Relaxed structures from a DFT study of Mn on Ga's site next to Zn on Ga's site in GaN (P63mc)

They can include metastable forms, forms that only their symmetry keeps from distorting, and reference structures, such as a clean host or a free molecule. Many lattices were held, and may come from another functional. Learned potentials proposed many of the starting structures, and made any amorphous part.

A supercell with the defect (76 Ga, 1 Mn, 78 N and 1 Zn atoms, net moment 3 μB), relaxed in HSE06:
156
Lattice="11.1438 -2.7574 5.1846 -1.592 -8.2721 10.3692 6.3679 -5.5148 -10.3692" pbc="T T T"
N 7.968 -6.45 -8.412
Ga 6.365 -7.35 -7.779
N 6.367 -7.351 -5.821
N 9.554 -7.355 -5.815
N 12.742 -7.349 -5.821
N 4.776 -4.595 -5.823
Ga 6.37 -9.187 -5.192
Ga 4.775 -6.427 -5.189
Ga 7.959 -6.433 -5.182
Ga 11.147 -6.434 -5.182
N 6.376 -9.185 -3.228
N 9.547 -9.197 -3.22
N 12.733 -9.191 -3.228
N 15.911 -9.2 -3.23
N 4.776 -6.433 -3.229
N 7.956 -6.438 -3.22
N 11.14 -6.437 -3.228
N 3.181 -3.677 -3.233
N 6.366 -3.683 -3.224
Ga 4.791 -10.103 -2.611
Ga 7.959 -10.12 -2.597
Ga 11.145 -10.116 -2.596
Ga 14.326 -10.113 -2.595
Ga 9.551 -7.356 -2.591
Ga 15.931 -7.35 -2.597
Ga 6.361 -7.347 -2.593
Ga 12.74 -7.35 -2.594
Ga 4.774 -4.59 -2.594
Ga 7.956 -4.593 -2.595
N 6.377 -12.883 -0.648
N 4.836 -10.081 -0.612
N 7.938 -10.149 -0.615
N 11.137 -10.115 -0.64
N 14.326 -10.112 -0.637
N 9.54 -7.361 -0.635
N 12.732 -7.354 -0.639
N 3.177 -7.337 -0.647
N 6.33 -7.348 -0.611
N 4.769 -4.582 -0.638
N 7.958 -4.599 -0.638
N 11.139 -4.599 -0.641
N 3.184 -1.839 -0.639
Ga 4.798 -11.978 0.026
Ga 7.966 -11.99 0.006
Ga 11.146 -11.953 0.001
Ga 14.331 -11.947 0
Ga 3.173 -9.159 0.026
Mn 6.369 -9.191 -0.002
Ga 9.553 -9.194 0.007
Ga 12.734 -9.19 -0.004
Ga 4.747 -6.408 0.008
Ga 7.961 -6.429 0.008
Ga 11.142 -6.435 -0.002
Ga 14.33 -6.431 -0.006
Ga 3.177 -3.671 0.002
Ga 6.367 -3.674 -0.002
Ga 9.553 -3.677 0
Ga 1.593 -0.929 0.005
N 6.46 -9.135 1.806
N 4.785 -12.02 1.931
N 12.737 -9.191 1.95
N 3.127 -9.148 1.931
N 9.556 -14.711 1.954
N 7.966 -11.966 1.954
N 11.15 -11.951 1.955
N 14.339 -11.949 1.963
N 9.568 -9.194 1.953
N 1.581 -6.418 1.956
N 4.764 -6.422 1.956
N 7.968 -6.417 1.954
N 11.142 -6.434 1.952
N 3.183 -3.677 1.957
N 6.368 -3.674 1.954
N 9.556 -3.67 1.953
Ga 6.358 -12.877 2.594
Ga 9.56 -12.877 2.595
Ga 12.741 -12.87 2.59
Zn 4.743 -10.129 2.593
Ga 7.982 -10.132 2.566
Ga 11.154 -10.114 2.594
Ga 14.327 -10.104 2.59
Ga 3.171 -7.357 2.593
Ga 9.553 -7.353 2.592
Ga 12.735 -7.351 2.59
Ga 6.363 -7.321 2.566
Ga 1.587 -4.59 2.593
Ga 4.773 -4.587 2.597
Ga 7.964 -4.582 2.594
Ga 11.144 -4.595 2.591
Ga 3.186 -1.842 2.597
Ga 6.372 -1.837 2.593
N 14.337 -15.611 4.539
N 9.558 -12.868 4.547
N 12.754 -12.866 4.539
N 1.591 -10.109 4.544
N 7.953 -10.107 4.517
N 11.143 -10.112 4.546
N 3.181 -7.35 4.548
N 6.37 -7.359 4.518
N 9.55 -7.353 4.543
N 12.731 -7.348 4.545
N 7.962 -4.59 4.546
N 11.141 -4.595 4.546
N 6.37 -12.874 4.551
N 4.785 -10.105 4.601
N 1.592 -4.594 4.55
N 4.778 -4.594 4.551
Ga 12.744 -14.701 5.19
Ga 4.778 -11.935 5.179
Ga 7.957 -11.948 5.175
Ga 11.151 -11.95 5.188
Ga 3.196 -9.198 5.178
Ga 6.358 -9.197 5.183
Ga 9.546 -9.193 5.176
Ga 12.727 -9.183 5.189
Ga 1.593 -6.437 5.181
Ga 4.776 -6.44 5.175
Ga 7.957 -6.434 5.176
Ga 11.14 -6.432 5.186
Ga 3.184 -3.679 5.188
Ga 6.37 -3.673 5.187
Ga 9.554 -3.67 5.189
N 12.736 -14.705 7.139
N 7.954 -11.947 7.133
N 11.13 -11.95 7.138
N 3.178 -9.191 7.143
N 6.375 -9.188 7.144
N 9.547 -9.192 7.132
N 1.593 -6.436 7.14
N 4.779 -6.438 7.133
N 7.955 -6.436 7.132
N 11.138 -6.431 7.14
Ga 9.546 -12.867 7.773
Ga 12.742 -12.857 7.771
Ga 1.592 -10.111 7.774
Ga 4.776 -10.111 7.764
Ga 7.96 -10.11 7.776
Ga 11.141 -10.111 7.771
Ga 0.004 -7.361 7.774
Ga 3.188 -7.359 7.773
Ga 6.37 -7.355 7.777
Ga 9.548 -7.354 7.771
N 4.781 -10.113 9.726
N 7.963 -10.112 9.733
N 11.142 -10.111 9.73
N 3.195 -7.364 9.729
N 6.372 -7.351 9.734
N 9.553 -7.353 9.731
Ga 11.146 -11.953 10.363
Ga 3.19 -9.202 10.366
Ga 6.369 -9.192 10.365
Ga 9.555 -9.191 10.367
N 11.141 -11.952 12.318
N 6.372 -9.191 12.32
N 9.558 -9.183 12.33
Ga 7.963 -10.105 12.959
